Computed values

Si2HCl5 (P21/c) (+3.6% uniaxial strain along [001]) was studied in SevenNet-0+D3(BJ) (machine-learned potential), where its volume equals 27 Å³/atom.